{"compound": "[Sn(HSO4)(SO4)(OH)(H2O)3](aq)", "system": "octahedral, singlet, ligand bound by 2 sulfuryl O, protonated at sulfuryl O; ligand, in any protonation state: sulfate", "method": "ωB97M-V/SMD//B3LYP-D4 with 12 explicit outer waters", "summed IAO partial charge of the outer waters [e]": 0.34}
{"compound": "[Hg(C3H3O4)(H2O)4]⁺(aq)", "system": "trigonal bipyramidal, singlet, ligand bound by 1 carboxyl O, protonated at carboxyl O; ligand, in any protonation state: malonate", "method": "ωB97M-V/SMD//B3LYP-D4 with 12 explicit outer waters", "summed IAO partial charge of the outer waters [e]": 0.27}
{"compound": "[Co(C3H4N2)2(OH)(H2O)2]⁺(aq)", "system": "trigonal bipyramidal, quartet, ligand bound by 2 ring N, protonated at ring N ×2; ligand, in any protonation state: imidazole", "method": "ωB97M-V/SMD//B3LYP-D4 with 12 explicit outer waters", "summed IAO partial charge of the outer waters [e]": 0.07}
{"compound": "[ScCl2(OH)(H2O)3](aq)", "system": "octahedral, singlet", "method": "ωB97M-V/SMD//B3LYP-D4 with 12 explicit outer waters", "remark": "a species may have a lower form", "summed IAO partial charge of the outer waters [e]": 0.22}
{"compound": "[Sr(NO3)(OH)(H2O)6](aq)", "system": "tricapped trigonal prismatic, singlet, ligand bound by 2 O; ligand, in any protonation state: nitrate", "method": "ωB97M-V/SMD//B3LYP-D4 with 12 explicit outer waters", "summed IAO partial charge of the outer waters [e]": 0.09}
{"compound": "[Zn(C6H5N3)2(H2O)4]²⁺ dissolved in water", "system": "octahedral, singlet, ligand bound by 2 ring N, protonated at ring N ×2; ligand, in any protonation state: benzotriazole", "method": "ωB97M-V/SMD//B3LYP-D4 with 12 explicit outer waters", "remark": "a structure keeps a stray imaginary mode", "summed IAO partial charge of the outer waters [e]": 0.39}
{"compound": "aqueous [RuO2(C3H3O4)(OH)(H2O)]", "system": "trigonal bipyramidal, triplet, ligand bound by 1 carboxyl O, protonated at carboxyl O; ligand, in any protonation state: malonate", "method": "ωB97M-V/SMD//B3LYP-D4 with 12 explicit outer waters", "summed IAO partial charge of the outer waters [e]": 0.20}
{"compound": "[Ce(C2O4)3(H2O)2]3− in water", "system": "dodecahedral, doublet, ligand bound by 6 carboxyl O; ligand, in any protonation state: oxalate", "method": "ωB97M-V/SMD//B3LYP-D4 with 12 explicit outer waters", "summed IAO partial charge of the outer waters [e]": -0.53}
{"compound": "aqueous-phase [Cu(H2PO4)2(H2O)]−", "system": "trigonal planar, singlet, ligand bound by 2 phosphoryl O, protonated at phosphoryl O ×4; ligand, in any protonation state: phosphate", "method": "ωB97M-V/SMD//B3LYP-D4 with 12 explicit outer waters", "summed IAO partial charge of the outer waters [e]": -0.05}
{"compound": "aqueous-phase [Hg(C2O4)(OH)(H2O)]−", "system": "seesaw, singlet, ligand bound by 2 carboxyl O; ligand, in any protonation state: oxalate", "method": "ωB97M-V/SMD//B3LYP-D4 with 12 explicit outer waters", "summed IAO partial charge of the outer waters [e]": -0.28}
{"compound": "[Ga(NO3)3(H2O)3](aq)", "system": "octahedral, singlet, ligand bound by 3 O; ligand, in any protonation state: nitrate", "method": "ωB97M-V/SMD//B3LYP-D4 with 12 explicit outer waters", "summed IAO partial charge of the outer waters [e]": 0.32}
{"compound": "[Ru(C2H4NO2)3](aq)", "system": "octahedral, doublet, ligand bound by 3 amine N and 3 carboxyl O; ligand, in any protonation state: glycinate", "method": "ωB97M-V/SMD//B3LYP-D4 with 12 explicit outer waters", "summed IAO partial charge of the outer waters [e]": -0.19}
{"compound": "[VO(C2H4NO2)(H2O)3]⁺(aq)", "system": "octahedral, doublet, ligand bound by 1 amine N and 1 carboxyl O; ligand, in any protonation state: glycinate", "method": "ωB97M-V/SMD//B3LYP-D4 with 12 explicit outer waters", "summed IAO partial charge of the outer waters [e]": 0.34}
{"compound": "aqueous [Co(C2O4)2(H2O)2]⁻", "system": "octahedral, singlet, ligand bound by 4 carboxyl O; ligand, in any protonation state: oxalate", "method": "ωB97M-V/SMD//B3LYP-D4 with 12 explicit outer waters", "summed IAO partial charge of the outer waters [e]": 0.07}
{"compound": "aqueous-phase [Sn(HPO4)(OH)(H2O)]−", "system": "trigonal pyramidal, singlet, ligand bound by 1 phosphoryl O, protonated at phosphoryl O; ligand, in any protonation state: phosphate", "method": "ωB97M-V/SMD//B3LYP-D4 with 12 explicit outer waters", "summed IAO partial charge of the outer waters [e]": -0.38}
{"compound": "[VO2(C2H4O2)2(H2O)2]⁺(aq)", "system": "octahedral, singlet, ligand bound by 2 carboxyl O, protonated at carboxyl O ×2; ligand, in any protonation state: acetate", "method": "ωB97M-V/SMD//B3LYP-D4 with 12 explicit outer waters", "summed IAO partial charge of the outer waters [e]": 0.36}
{"compound": "aqueous [Zr(C2H4NO2)(C2H5NO2)(OH)(H2O)3]²⁺", "system": "pentagonal bipyramidal, singlet, ligand bound by 1 amine N and 2 carboxyl O, protonated at amine N; ligand, in any protonation state: glycinate", "method": "ωB97M-V/SMD//B3LYP-D4 with 12 explicit outer waters", "summed IAO partial charge of the outer waters [e]": 0.40}
{"compound": "[Te(H2PO4)(OH)3(H2O)](aq)", "system": "square pyramidal, singlet, ligand bound by 1 phosphoryl O, protonated at phosphoryl O ×2; ligand, in any protonation state: phosphate", "method": "ωB97M-V/SMD//B3LYP-D4 with 12 explicit outer waters", "summed IAO partial charge of the outer waters [e]": 0.17}
{"compound": "[In(C2HO4)(H2O)5]²⁺ dissolved in water", "system": "octahedral, singlet, ligand bound by 1 carboxyl O, protonated at carboxyl O; ligand, in any protonation state: oxalate", "method": "ωB97M-V/SMD//B3LYP-D4 with 12 explicit outer waters", "summed IAO partial charge of the outer waters [e]": 0.76}
{"compound": "[VO(C3H2O4)(H2O)3](aq)", "system": "octahedral, doublet, ligand bound by 2 carboxyl O; ligand, in any protonation state: malonate", "method": "ωB97M-V/SMD//B3LYP-D4 with 12 explicit outer waters", "summed IAO partial charge of the outer waters [e]": 0.16}